Computed values

rhombohedral Pd$_{5}$Sn (R32, #155) by r2SCAN meta-GGA → volume 15.6 Å³ per atom
tetragonal TaW$_{6}$Al (P4/mmm, #123) by HSE12s → D(E) averaged from about 0.4 eV below to about 0.4 eV above E$_{F}$ 0.568 states/eV per atom
cubic BaMnAl$_{3}$ (Pm-3m, #221) by r2SCAN-L → D(E) averaged from about 0.4 eV below to about 0.4 eV above E$_{F}$ 0.382 states/eV per atom
monoclinic Zr$_{2}$NiS$_{4}$ (Cm, #8) by HSE06 hybrid DFT → cell parameter a 13.24 angstrom, b-axis lattice constant 3.679 angstrom, lattice constant c 6.294 angstrom, theoretical density 4.546 g/cm^3, average nearest-neighbor distance ⟨d$_{NN}$⟩ 2.358 angstrom, angle β between the conventional lattice vectors a and c 118.3 degrees